We ran evGW0@PBEsol on a Rb substitutional on K in KNbO3 (potassium niobium oxide) [Fd-3m, No. 227] (1 in 8) and found that its calculated maximum bandgap in the neighbourhood of the Fermi energy is 4.002 eV and its calculated energy of the lowest unoccupied state relative to the highest occupied state is 4.002 eV.

We ran HSEsol on a (100) film of Pt4Ni5 (about 8 Å thick ({110} on the underlying cubic axes), with Cu for the outermost Ni) and found that its calculated energy band gap is 0.00 eV.

When the In2Ga2BAs5(100) surface [I-4m2, No. 119] (5.9 Å film) is calculated with HISS, the ionization potential is 4.99 eV.

We ran r2SCAN meta-GGA on an Yb substitutional on Ca (site 1 of 2) in Ca2InGaN2 (calcium indium gallium nitride) [P4mm, No. 99] (1 in 8) (remark: doubtful: a missing or small moment may come from starting with too little spin, or none) and found that its substitution energy is -0.75 eV.

When the (001) surface of V6Mo2Mn [C2/m] (6.3 Å film) is calculated with DFT (PBEsol), the DOS within ~0.2 eV of E_F is 1.179 states/eV per atom.

We ran PET-OMAD-S (machine-learned potential) on Sc6MoAs2 (scandium molybdenum arsenide) [P-62m, No. 189] and found that its bulk elastic modulus is 81 GPa.

We ran DFT (PBEsol) on a Cd substitutional on Pd in V-Co-Pd compound V2CoPd [P4/mmm, No. 123] (1 in 8) and found that its DOS within ~0.4 eV of E_F is 1.065 states/eV per atom.

We ran DFT-LDA on the (110) facet of Mg-Cu compound MgCu5 [C2/m, No. 12] (10.0 Å film) and found that its electron work function is 4.73 eV.

When a P substitutional on O in ilmenite LiNbO3 (1 in 24) is calculated with DFT (PBEsol), the net magnetic moment of the simulation cell (spin only) is 1 μB and the largest on-site spin moment is 0.379 μB.

When La4Ge2As [I-42d, No. 122] is calculated with mBEEF, the DOS within ~0.4 eV of E_F is 0.730 states/eV per atom.

When Ag2HgGeSTe3 [Cm, No. 8] is calculated with HSE06 hybrid DFT, the calculated maximum bandgap in the neighbourhood of the Fermi energy is 0.730 eV and the calculated energy of the lowest unoccupied state relative to the highest occupied state is 0.730 eV.

When MgV4AlC2 (magnesium vanadium aluminum carbide) [P-6m2, No. 187] is calculated with DFT (PBEsol), the DOS within ~0.4 eV of E_F is 0.625 states/eV per atom.

When Sc3CoIn2 [P4/mmm] is calculated with WC, the DOS within ~0.4 eV of E_F is 0.682 states/eV per atom and the largest on-site spin moment is 0.740 μB.

When the ordered Hg0.75Zn0.25Te(100) surface [I-42m, No. 121] (16.0 Å film) is calculated with HSE06 hybrid DFT, the electron affinity χ is 4.16 eV.

When a neutral N-site vacancy (site 1 of 2) in YHf5N6 (yttrium hafnium nitride) [C2/m, No. 12] (36-atom cell, from the pure elements) is calculated with r2SCAN meta-GGA (remark: doubtful), the formation energy is 3.59 eV.

When CaRuFeP2 (calcium ruthenium iron phosphide) [I-4m2, No. 119] is calculated with r2SCAN meta-GGA, the DOS within ~0.4 eV of E_F is 0.384 states/eV per atom.

When a (110)-oriented film of Ni-Cu compound NiCu4 (about 8 Å thick ({210} on the underlying cubic axes), with Co for the outermost Cu) is calculated with DFT (PBEsol), the net spin moment is 0.50 Bohr magnetons per atom.

We ran HSE06 hybrid DFT on a neutral Al antisite on the La site in La-Pd-In-Al compound La2Pd4InAl3 [C222, No. 21] (30-atom cell, from the pure elements) (remark: doubtful: it includes the strain energy of another functional's geometry) and found that its formation energy is 2.74 eV.

When Sc5SbTe4 [I4/m, No. 87] is calculated with DFT-LDA, the DOS within ~0.4 eV of E_F is 0.727 states/eV per atom.

When CuSbSF2 [Cmcm, No. 63] is calculated with PET-MAD-S 1.6 (machine-learned potential), the volume is 17.3 Å³/atom.

We ran r²SCAN+rVV10 on the (100) facet of BaIrNiSi2 (barium iridium nickel silicide) [I-4m2, No. 119] (4.0 Å film) (remark: doubtful) and found that its DOS within ~0.2 eV of E_F is 0.595 states/eV per atom.

We ran SOGGA on the (100) facet of K2MgSnTe4 (potassium magnesium tin telluride) [I-42m, No. 121] (4.3 Å film) and found that its surface energy γ is 0.22 J m-2.

We ran HLE17 on Sb2S2Te [R3m, No. 160] and found that its calculated maximum bandgap in the neighbourhood of the Fermi energy is 0.950 eV and its calculated energy of the lowest unoccupied state relative to the highest occupied state is 0.950 eV.

We ran rev-vdW-DF2 on Hf2Pt4Se8Te3S [P1, No. 1] and found that its formation enthalpy is -0.60 eV atom⁻¹.

When TaRu3 [Pm-3m] is calculated with WC, the DOS within ~0.4 eV of E_F is 1.121 states/eV per atom.

When a two-dimensional (2D) nanosheet of WSTe [Imm2, No. 44] (2 layers) is calculated with rVV10, the electron band mass is 0.47 mₑ.

When a Ru substitutional on Ta (site 2 of 2) in 4Hb-TaSe2 [P63/mmc, No. 194] (1 in 12) is calculated with vdW-DF3-opt1, the substitution energy is 0.77 eV.

When the (110) facet of Rb3As2 (rubidium arsenide) [C2/c, No. 15] (18.9 Å film) is calculated with r²SCAN+SOC (remark: doubtful: it includes the strain energy of another functional's geometry), the surface energy γ is 0.23 J m-2.

We ran rev-vdW-DF2 on the SnSi6C(010) surface [Cm, No. 8] (5.5 Å film) and found that its ionization potential is 5.04 eV.

We ran vdW-DF-cx on a two-dimensional (2D) nanosheet of Lu2PbCl2 (lutetium lead chloride) [R-3m, No. 166] (2 layers) and found that its DOS within ~0.2 eV of E_F is 0.202 states/eV per atom.

When a Cu substitutional on Co (site 8 of 8) in Ir-Rh-Co compound Ir3Rh5Co8 [P3m1, No. 156] (12.5% Cu) is calculated with r2SCAN meta-GGA, the length of lattice vector a is 2.642 Å, the length of lattice vector c is 33.55 Å, the mean dopant–neighbour distance over the 12 closest atoms is 2.619 Å and the per-atom volume change ΔV/V_0 is 0.337 %.

We ran r2SCAN meta-GGA on the (10-10) facet of Sc-Pt-Al compound ScPt3Al2 [P63/mmc, No. 194] (7.4 Å film) and found that its mean NN distance is 2.529 Å, its z_max − z_min of the slab's atomic positions is 6.011 Å and its separation of the closest pair of atoms is 2.440 Å.